Computed values

LiLaTi2O6 in P4/mmm by PBEsol -> formation energy -3.12 eV per atom
NbSeS, 2D sheet, lattice parameters set to MoSeS values by PBE (remark: doubtful) -> work function φ 5.50 eV